Computed values

Compound, Case, Functional, Remark, "Si 2p ΔBE due to the defect (initial state, single atom, r = 1.2 Å from the defect centre) [eV]", "Si 2p ΔBE due to the defect (initial state, single atom, r = 1.3 Å from the defect centre) [eV]", "O 1s ΔBE due to the defect (initial state, single atom, r = 2.3 Å from the defect centre) [eV]", "Defect-induced ΔEB(O 1s) (initial state, averaged over 2 atoms 2.4 Å from the defect center) [eV]", "Defect-induced ΔEB(O 1s) (initial state, averaged over 2 atoms 2.5 Å from the defect center) [eV]", "O 1s ΔBE due to the defect (initial state, single atom, r = 2.6 Å from the defect centre) [eV]"
model 2 of the SiO2/Si(001) interface, "O vacancy (charge 0; 2.5 Å into the amorphous SiO2 from the interface; nearest its centre are Si at 1.2 Å, Si at 1.3 Å and O at 2.3 Å) in a stack", PBEsol on HSE06 geometries, atoms' shifts narrowly missed their lab check; one small model of the interface, -0.05, 0.00, 0.08, 0.08, 0.01, 0.06